Computed values

PBE gives PbSn3O8 (lead tin oxide) in Cmmm a Hill-averaged shear modulus G_H of 71.57 GPa and a Hill Young's modulus E_H of 185.7 GPa.
r2SCAN+D3(BJ) gives NbW3S8 in Pmm2 (at 8 GPa) a cell length a of 3.148 Å, a unit-cell parameter b of 11.48 Å, a lattice parameter c of 5.458 Å, a volumetric mass density of 7.583 g cm⁻³, a mean nearest-neighbour (NN) spacing of 2.388 Å and an average Nb-site bond length (6 nearest neighbors) of 2.416 Å.